{"compound": "Zn2Sc2O5", "space_group": "R3m", "system": "La substitutional on Zn", "method": "the study of a defect in HSE06 (on r²SCAN's structures)", "defect's deepest level by HSE06, from the nearer band edge [eV]": 0.12, "La's donor level below the conduction-band bottom, by HSE06 [eV]": 0.12}